Computed values

Task: estimate the r2SCAN result for Y₂NiIr₃Si₄ [No. 115].
Answer: net magnetic moment μ 0.05 μB/atom

Q: What does r2SCAN+rVV10 shifted to the HSE06 gap give for Th3P4-type Th₃Sb₄?
A: The 589 nm absorption coefficient due to k-conserving transitions is 40 per μm and the photovoltaic efficiency limit of a 0.5 μm film from direct optical transitions is 2.4 %.